Calculated properties

Q: What does r2SCAN+rVV10 with HSE06 band edges give for a C atom occupying a S lattice site in Ge4Se3S in No. 2 (alloy with ordered site occupancies, growth conditions best suited to forming the defect, μ_C − μ_C(elemental) = 0 eV, μ_S − μ_S(elemental) = -0.6 eV) (remark: not checked against measurements)?
A: The E_form at the VBM (q = 0) is 3.54 eV, the E_form at the VBM (q = -1) is 3.83 eV, the E_form at the VBM (q = -2) is 4.07 eV and the E_form (E_F at midgap) is 2.62 eV.